First-principles data

## W substituting for Al at the Σ5 (310)[001] symmetric tilt grain boundary in L12 Al3Sc, substituting for Al 0.9 Å from the boundary plane, one solute atom per 1.06 nm²
r2SCAN results
remark: not checked against measurements
energy of the segregated solute minus that of the solute on a substitutional site in bulk Al3Sc: -1.50 eV